At the rVV10 level, C$_{4}$N$_{5}$Te$_{3}$ (P$\bar{1}$, triclinic) (under 4.5 GPa pressure) shows a density of states within about 0.4 eV of the Fermi energy of 0.208 states/eV per atom. According to LDA, the tin titanium oxide SnTiO$_{3}$ (Amm2, orthorhombic) has a hole conductivity effective mass (directional harmonic mean) of 0.463 m_0. At the OFR2 level, the Zr-Ir-Au compound ZrIr$_{2}$Au (P4/mmm, tetragonal) shows a density of states within about 0.2 eV of the Fermi energy of 0.746 states/eV per atom and an average v$_{F}$ of 3.400 10⁵ m/s. According to r²SCAN, the nickel silver antimonide Ni$_{5}$Ag$_{2}$Sb (I4/mmm, tetragonal) has a C33 of 193.7 GPa, a C44 of 87.82 GPa, a Voigt-Reuss-Hill Poisson ratio ν$_{VRH}$ of 0.348, a v$_{L}$ (polycrystal) of 4.888 km s⁻¹, an isotropic aggregate V$_{S}$ of 2.358 km s⁻¹ and a Debye temperature Θ$_{D}$ from the average sound velocity of 334.3 K. At the r²SCAN level, Cd$_{2}$OSe (P4/nmm, tetragonal) (remark: doubtful: the gap is so narrow that the bands may be crossed or inverted) shows a calculated E$_{g}$ of 0.13 eV. According to r²SCAN, Sc2Nb2Fe2SiGe3 (Cm) (-0.75% biaxial strain in the (100) plane) has a lattice parameter along the a axis of 9.976 Å, a b of 3.784 Å, a unit-cell parameter c of 9.352 Å, a ρ$_{calc}$ of 6.716 g/cm3, an average nearest-neighbor distance of 2.440 Å and a minimum first-shell distance around Si of 2.230 Å. At the PBEsol+D3 level, the lanthanum lithium aluminum germanide La$_{2}$Li$_{3}$AlGe$_{4}$ (P$\bar{4}$m2, tetragonal) (remark: doubtful: it includes the strain energy of another functional's geometry) shows a formation enthalpy of -0.67 eV/atom. At the r²SCAN+SOC level, Sr2RuAgZn6 (C2/m) shows a density of states within about 0.2 eV of the Fermi energy of 0.404 states/eV per atom.